Q: What does PBE give for Cr₂N (space group Pnnm) (spin-unpolarized)?
A: The modulus of rigidity (G) is 138 GPa and the modulus of elasticity in tension is 357 GPa.
Measurements on Cr2N (hexagonal, P-31m) find a Young's modulus of 313.8 GPa.

Q: What does r2SCAN give for YbBi₂O₄Br (space group P4/mmm)?
A: The largest local moment is 0.90 μB, the net magnetization is 0.00 T and the energy of the lowest non-ferromagnetic order relative to the ferromagnetic state is -3 meV per magnetic atom.

Q: What does PBE give for CaN₂ (space group I4/mmm)?
A: The average volume per atom is 13.0 Å3/atom.

Q: What does r2SCAN give for CsCr₃OS₄ (space group C2/m)?
A: The largest local moment is 2.41 μB, the net magnetization is 0.00 T and the energy of the lowest non-ferromagnetic order relative to the ferromagnetic state is -137.2 meV per magnetic atom.